DFT results

[DD-PBE0] TlSnGaF6 in P3: calculated largest spacing between adjacent energy levels near the Fermi level = 7.004 eV, calculated HOMO-LUMO gap = 7.004 eV
[HSEsol] Fr2MoOCl5 in I4mm, (100) surface plane, t_film = 7.3 Å: calculated band-gap energy = 2.7 eV
[SG4] CaOBr, sheet: EA = 4.1 eV
[DFT (PBEsol)] Cd2Hg2STe3 in Pmm2: calculated HOMO-LUMO gap = 0.000 eV
[optB88-vdW] indium antimonide-I, selenium dopant on an indium site, 1 in every 16 substituted: calculated largest spacing between adjacent energy levels near the Fermi level = 0.221 eV, calculated HOMO-LUMO gap = 0.000 eV; vs measured: undoped InSb (sphalerite, F-43m): band gap = 0.17 eV (300 K, direct)
[WC] BaAg2TiF8 in P2/m, indium dopant on a titanium site, 1 in every 4 substituted: M_tot per cell = 1 μ_B, maximum local spin moment = 0.127 μ_B
[r2SCAN+D3(BJ)] Bi2Sb4Se3Te6 in P3m1, neutral vacant bismuth site (next to 3 Se and 3 Te), 45-atom supercell, elemental reference states: formation energy = 2.3 eV
[HSE12s] CaRuCuSi2, (100) film, approx. thickness 8 Å, Sr instead of the outermost Ca: calculated band-gap energy = 0.0 eV
[DFT (PBEsol)] Ga2Al5As4Sb3 in R3m, neutral vacant aluminum site (site 4 of 5), 42-atom supercell, elemental reference states (remark: doubtful: it relaxed to a cell whose proportions differ from the given one's by over 8%): formation energy = 3.5 eV
[MS-PBEl] La2YScO6 in Pm: calculated largest spacing between adjacent energy levels near the Fermi level = 4.109 eV, calculated HOMO-LUMO gap = 4.109 eV
[DFT-LDA] TiPdAu2 in Pmmn, (100) surface plane, t_film = 9.4 Å: density of states within about 0.2 eV of the Fermi energy = 0.799 states/eV per atom
[r2SCAN meta-GGA] Cr2Hf2C3 in R3m (remark: doubtful): ΔHf = -0.5 eV/atom
[r2SCAN+SOC] Sc4Rh3Cu in P4/mmm, (110) surface plane, t_film = 6.7 Å (remark: doubtful): density of states within about 0.2 eV of the Fermi energy = 0.542 states/eV per atom
[GAM] MgCd5S4Te2 in P3m1, Br substituting for Te (next to 4 Cd), 1 in 8 (remark: doubtful: it includes the strain energy of another functional's geometry): substitution energy E_sub = -0.5 eV
[DFT (PBEsol)] Mn2Bi3, (0001) film, roughly 9 angstroms thick: vacuum work function = 3.9 eV
[PET-OMat-S (machine-learned potential)] Ca3FeN3 in Cmcm: lowest optical-branch frequency at the BZ center (negative for an imaginary mode) = 96.94 cm^-1
[DFT (PBEsol)] Ni9Sn2Sb in I4/mmm, neutral Sn vacancy, 48-atom cell, from the pure elements: formation energy = 3.1 eV
[optB88-vdW] Na3Ca2TaO6 in Fddd, (001) surface plane, t_film = 4.9 Å: ionization potential = 3.6 eV
[r2SCAN+rVV10] VSnS4 in Pmn2_1: total magnetic moment per atom = 0.2 μ_B/atom
[AM05] CuIn3P2S2 in P-4m2 (remark: doubtful: the gap is so narrow that the bands may be crossed or inverted): calculated band-gap energy = 0.0 eV
[MACE-MPA-0 (machine-learned potential)] BaSrMgPd in R3m: stiffness matrix element C44 = 6.72 GPa, Poisson's ratio from the Hill-averaged bulk and shear moduli = 0.355, isotropic aggregate VP = 2.558 km/s, transverse acoustic velocity vT in polycrystalline form = 1.212 km/s, θD from elastic constants = 120.2 K
[DFT-LDA] K2NiF4-type dicalcium silicate, (100) surface plane, t_film = 7.1 Å: ionization potential = 4.2 eV
[PBEsol+DMFT] antiperovskite Cr3GaN in Pm-3m: largest screened d-shell local moment in the paramagnetic phase = 0.729 μ_B, maximum instantaneous local moment of a d shell = 2.140 μ_B
[HSE06 hybrid DFT] Rb2TeAt6 in I4/m, (101) surface, 20.2 Å film: calculated direct band gap = 1.747 eV